## La2FeCoO6(11-20) surface (No. 148), 5.4 Å thick
hybrid DFT (HSE06) results
average nearest-neighbor distance: 1.965 Å
film thickness t from the outermost nuclear positions: 4.780 Å
minimum atomic pair distance r_min: 1.827 Å

## SrRu2O6(10-11) surface (No. 162), 6.8 Å thick
DFT (r2SCAN) results
average nearest-neighbor distance: 1.899 Å
film thickness t from the outermost nuclear positions: 5.700 Å
minimum atomic pair distance r_min: 1.740 Å